Calculations on In substituting for Zn in ZnAs2 (space group P43212) (1 in 16) with SevenNet-0 (machine-learned potential) yield a substitution energy of 0.23 eV. Calculations on Ir substituting for Pt in fluorite-type PtAl2 (space group Fm-3m) (1 in 8) with HSE yield a substitution energy of 0.64 eV. With r²SCAN+rVV10, we obtain for Ag-site Ni (Ni_Ag) (5-fold site) in trigonal silver hydrogen phosphate (space group P3112) (1 in 6) a substitution energy of 0.21 eV. With r²SCAN+rVV10, we obtain for S-site P (P_S) (site 1 of 3) in monoclinic Ge2Sb4S3Te5 (space group Cm) (1 in 9) a substitution energy of 0.83 eV. Calculations on Te-site Cl (Cl_Te) (site 2 of 2) in trigonal Ta2MoSe4Te2 (space group P3m1) (1 in 8) with r²SCAN+rVV10 yield a substitution energy of -0.79 eV. With r²SCAN, we obtain for P substituting for Ga in Ga2S2Te (space group I41md) (1 in 12) a substitution energy of 2.70 eV. With r²SCAN, we obtain for In substituting for B in SrB2PtO6 (space group R-3) (1 in 8) a substitution energy of 4.00 eV. Calculations on Ti-site Cu (Cu_Ti) in C15 TiCo2 (1 in 8) with HSE (remark: doubtful: it includes the strain energy of another functional's geometry) yield a substitution energy of 1.22 eV. With r²SCAN+rVV10, we obtain for Ni-site Al (Al_Ni) in tetragonal ZrNiSi (space group P4/nmm) (1 in 8) a substitution energy of 0.46 eV. Calculations on Se substituting for As (site 3 of 3) in In4Ga4As3Sb5 (space group Pmm2) (1 in 6) with r²SCAN (remark: doubtful) yield a substitution energy of 0.00 eV. With r²SCAN+SOC, we obtain for Pt-site Mo (Mo_Pt) in L12 TiPt3 (1 in 24) (remark: doubtful) a substitution energy of 0.81 eV. Calculations on Zn-site Hg (Hg_Zn) (site 1 of 2) in orthorhombic Mg2CdZn2O5 (space group Imm2) (1 in 10) with r²SCAN+rVV10 (remark: doubtful: it includes the strain energy of another functional's geometry) yield a substitution energy of 2.83 eV. With r²SCAN+SOC, we obtain for Ag-site Cd (Cd_Ag) (6-fold site) in monoclinic AgTeO3 (space group P21/m) (1 in 8) (remark: doubtful: it includes the strain energy of another functional's geometry) a substitution energy of -0.82 eV. With HSE, we obtain for Ge-site In (In_Ge) in tetragonal LuCo2Ge2 (space group I4/mmm) (1 in 10) a substitution energy of 1.90 eV. Calculations on Bi-site Ge (Ge_Bi) (8-fold site) in hexagonal MgLa3Bi5 (space group P63/mcm) (1 in 20) with GGA-PBEsol yield a substitution energy of 0.65 eV. With LDA, we obtain for Ti-site Zr (Zr_Ti) (next to 3 In, 8 Pd and 3 Ti) in trigonal Ti2Pd3In (space group P-3m1) (1 in 12) (remark: doubtful: it includes the strain energy of another functional's geometry) a substitution energy of -0.27 eV. Calculations on Sb-site Ge (Ge_Sb) in orthorhombic ordered YAs0.75Sb0.25 (space group Cmmm) (1 in 4) with r²SCAN yield a substitution energy of 1.14 eV. With GGA-PBEsol, we obtain for As-site Si (Si_As) (site 2 of 3) in monoclinic In5PAs3Sb (space group C2) (1 in 9) a substitution energy of 1.40 eV. Calculations on Co-site Zn (Zn_Co) in tetragonal Ba2CoAgN (space group P4/mmm) (1 in 6) with r²SCAN (remark: doubtful: the cells may differ in a second way, such as a distortion that only some of them made, so their differences needn't come from the stated change) yield a substitution energy of 0.69 eV. Calculations on S-site N (N_S) in hexagonal titanium monosulfide (space group P-6m2) (1 in 18) with GGA-PBEsol yield a substitution energy of 1.39 eV. With r²SCAN+rVV10, we obtain for Nb-site Pb (Pb_Nb) in orthorhombic barium metaniobate (space group Pbam) (1 in 8) a substitution energy of 9.30 eV. With GGA-PBEsol, we obtain for In-site Re (Re_In) in wolframite-type indium vanadate (1 in 4) a substitution energy of 1.31 eV. Calculations on Au substituting for Rh in La2Rh3Ni (space group R-3m) (1 in 12) with TM (remark: doubtful: it includes the strain energy of another functional's geometry) yield a substitution energy of 0.09 eV. Calculations on Hf-site Nb (Nb_Hf) (14-fold site) in tetragonal Hf5Fe2Au (space group I4/mcm) (1 in 20) with r²SCAN yield a substitution energy of 0.60 eV. With WC, we obtain for Sn-site Al (Al_Sn) in tetragonal NiCuSn4 (space group P4/mmm) (1 in 16) (remark: doubtful: it includes the strain energy of another functional's geometry) a substitution energy of -0.28 eV. With MACE-MPA-0 (machine-learned potential), we obtain for P substituting for N in Mn6CN2 (space group P-31m) (1 in 6) a substitution energy of 1.08 eV. With GGA-PBEsol, we obtain for Hf-site Ta (Ta_Hf) in rhombohedral Hf2Cr3Mn (space group R-3m) (1 in 8) a substitution energy of 0.06 eV. With GGA-PBEsol, we obtain for I substituting for S (next to 4 Cd) in Cd3HgS4 (space group P-4m2) (1 in 16) a substitution energy of 0.82 eV. Calculations on O-site Ge (Ge_O) (site 3 of 9) in triclinic Ba2Ru7O18 (space group P-1) (1 in 18) with r²SCAN+rVV10 (remark: doubtful: it includes the strain energy of another functional's geometry) yield a substitution energy of 2.61 eV. With LDA, we obtain for O-site S (S_O) (site 1 of 3) in monoclinic ScAg3As2O8 (space group C2/m) (1 in 16) (remark: doubtful: it includes the strain energy of another functional's geometry) a substitution energy of 2.94 eV. Calculations on Ru-site Ag (Ag_Ru) in hexagonal Ru3Pt (space group P63/mmc) (1 in 18) with r²SCAN yield a substitution energy of 1.30 eV. With TM, we obtain for Ti-site Sn (Sn_Ti) in tetragonal dititanium carbide (space group I41/amd) (1 in 16) (remark: doubtful: it includes the strain energy of another functional's geometry) a substitution energy of 2.13 eV.